First-principles data

RPBE//rev-vdW-DF2 predicts that the reaction SiH4* → SiH3* + H* on Si-terminated NiSi2(111) precovered with 7.8 Cl per nm² (1.15 nm² cell) (remark: the surface itself rearranges; the layer rearranges into a higher form than its reference, and a lower one may exist) has an activation barrier from the adsorbed reactant of 2.67 eV, a reverse activation barrier from the separately adsorbed products of 0.70 eV, an energy of the transition state relative to the gas-phase reactant of 2.73 eV and an energy of the transition state less that on the clean surface, both relative to the gas of 1.67 eV. RPBE//rev-vdW-DF2 predicts that the splitting of adsorbed SiH2Br into adsorbed SiH2 and one bromine adatom on the silicon-terminated (210) face of HfSi (axis lengths b < c < a) has an activation barrier from the adsorbed reactant of 0.35 eV. RPBE//rev-vdW-DF2 gives CHCHCHCHCCH* → CHCHCHCH* + CHC* on Hf/N-terminated HfN(100) (remark: a much lower path may exist) an activation barrier from the adsorbed reactant of 1.20 eV. rev-vdW-DF2 predicts that the reaction hfac* → CF3C(O)CC(CF3)O* + H* on Ir(100) (hfac: hexafluoroacetylacetonate) (remark: this method missed its lab check) has an activation barrier from the adsorbed reactant of 0.81 eV. r²SCAN+rVV10//rev-vdW-DF2 predicts that the surface reaction COH* → CO* + H* over ZrSi2(021), Si-terminated, axes c < a < b (remark: the same calculation in rev-vdW-DF2 missed its lab check) has an activation barrier from the adsorbed reactant of 0.63 eV. r²SCAN+rVV10//rev-vdW-DF2 gives the reaction Ni(acac)2* → Ni(CH3C(O)CC(CH3)O)(acac)* + H* on Al/Ni-terminated NiAl(110) precovered with 3.0 C2H5 per nm² (1.64 nm² cell, acac: acetylacetonate) (remark: the same calculation in rev-vdW-DF2 missed its lab check on clean surfaces' barriers) an activation barrier from the adsorbed reactant of 2.33 eV and an energy of the transition state less that on the clean surface, both relative to the gas of 0.18 eV. rev-vdW-DF2 gives the reaction MoH2Cp2* → MoH2(cyclo[CCHCHCHCH])(Cp)* + H* on Mo(321) precovered with 10.8 O per nm² (1.67 nm² cell) (remark: this method missed its lab check on clean surfaces' barriers; an adsorbate's ring lies on the surface, and has nearly left its metal; an adsorbed state may be short-lived; it may split as it lands; the barrier may be too low, as DFT didn't follow the whole path; the path may rise further; only an estimate, as no saddle converged) an activation barrier from the adsorbed reactant of 0.40 eV. RPBE//rev-vdW-DF2 gives the reaction Ti(N(CH3)2)Cl* → TiCl* + N(CH3)2* on Si/Ti-terminated C54-TiSi2(131) (axes a < b < c) (remark: the saddle has no imaginary mode on a rigid slab) an activation barrier from the adsorbed reactant of 1.21 eV.